First-principles data

monoclinic Cu2CdGeSe3S in Cm by r2SCAN -> bulk elastic modulus 67 GPa